Simulation summary

We ran rev-vdW-DF2//r2SCAN+rVV10 on the reaction [CH3O3S]* + HfCl4 → Cl* + [CH3O3S]HfCl3 at a full inhibitor layer of methanesulfonic acid (bound by MeSO3H + NH2* → CH3SO3* + NH3; 3.4 per nm²) on a-Si$_3$N$_4$ with an areal density of 4.3 per nm² for NH$_2$ and 4.3 per nm² for NH (A = 1.16 nm² per cell) (remark: not checked against measurements; from a constrained structure, not a true saddle; its edge-sharing tetrahedra may be unusually reactive; one patch of a glass that a learned potential made; the slab has a lower form) and found that its E$_{TS}$ − E(separated reactants) is 0.79 eV and its E$_{TS}$ − E$_{IS}$, with the adsorbed state as initial state (IS) is 1.89 eV.